At the PET-MAD-S 1.6 (machine-learned potential) level, Fr2AgBiCl6 (Fm-3m, #225) shows a heat of formation of -1.59 eV atom⁻¹.
At the MACE-MPA-0 (machine-learned potential) level, Cu2Ni3Sn2 (R-3m) shows a heat of formation of -0.06 eV atom⁻¹.
According to LDA, KSrSb (P6_3/mmc, #194) has a heat of formation of -0.94 eV atom⁻¹.
At the r2SCAN+D3(BJ) level, HfTiAl6 (P-6m2, #187) shows a heat of formation of -0.35 eV atom⁻¹.
At the r2SCAN level, LaCu2B2C (I4/mmm) shows a heat of formation of -0.29 eV atom⁻¹.
According to r2SCAN, Mg5Cu3 (Cmmm, #65) has a heat of formation of -0.01 eV atom⁻¹.
At the r2SCAN level, TaNb2As5 (Cmc2_1, #36) shows a heat of formation of -0.26 eV atom⁻¹.
At the LDA level, K2SrPb2Se4 (C2/m, #12) (remark: doubtful: it includes the strain energy of another functional's geometry) shows a heat of formation of -1.01 eV atom⁻¹.
At the LDA level, Ru2CuZn (P4mm, #99) shows a heat of formation of -0.03 eV atom⁻¹.
At the rVV10 level, CaGeI4 (C2/m, #12) shows a heat of formation of -1.36 eV atom⁻¹.
At the r2SCAN+rVV10 level, Y4HfRu (P4/mmm) shows a heat of formation of -0.08 eV atom⁻¹.
At the PBEsol level, Na2AlI3 (Immm, #71) shows a heat of formation of -0.96 eV atom⁻¹.
According to HSE06, Ba2NCl (R-3m, #166) (remark: doubtful: it includes the strain energy of another functional's geometry) has a heat of formation of -1.42 eV atom⁻¹.
According to r2SCAN, Zr6Zn2P (P-62m, #189) has a heat of formation of -0.53 eV atom⁻¹.
At the MS0 level, Lu3SnC (Pm-3m) shows a heat of formation of -0.68 eV atom⁻¹.
According to PBEsol, InO (I4/mmm) has a heat of formation of -1.40 eV atom⁻¹.